Simulation summary

| Crystal | Space group | Theory | Remark | Enthalpy of formation [eV atom⁻¹] | measured |
|---|---|---|---|---|---|
| Al5Cu2Ni2Co | P4mm | PET-OMat-S (machine-learned potential) | - | -0.46 | - |
| Zn5CdSe4TeS | P3 | SevenNet-l3i5 (machine-learned potential) | - | -0.66 | - |
| AgPd2RhSc4 | R-3m | HSE06 | doubtful: it includes the strain energy of another functional's geometry | -0.90 | - |
| SnZnAu2Sr | I-4m2 | PET-OMAD-S (machine-learned potential) | - | -0.52 | - |
| chalcopyrite copper indium diselenide | - | PET-OMat-S (machine-learned potential) | - | -0.44 | formation enthalpy = -200 kJ/mol |
| AuScBaS3 | P21/m | HSE06 | - | -1.66 | - |
| PdAg4Sn | C2/m | MACE-MPA-0 (machine-learned potential) | - | -0.10 | - |
| vanadium(III) oxyfluoride | P41212 | PBEsol | - | -2.51 | - |
| RhZrHf4 | P4/mmm | r2SCAN | - | -0.30 | - |
| CuAuF6 | R-3 | r2SCAN | - | -1.34 | - |
| Ru6Ti2C | Fm-3m | r2SCAN | - | -0.32 | - |
| NiV2Si2 | C2/m | r2SCAN | - | -0.50 | - |
| Ni6YGe6 | P6/mmm | r²SCAN+rVV10 | doubtful: it includes the strain energy of another functional's geometry | -0.38 | - |
| Zn3CdSe2Te2 | P3m1 | PET-OMat-S (machine-learned potential) | - | -0.53 | - |
| K2O6ICl | Pm | MACE-MPA-0 (machine-learned potential) | - | -1.03 | - |
| PdNiMg2O6 | R3 | RPA@r²SCAN | - | -1.56 | - |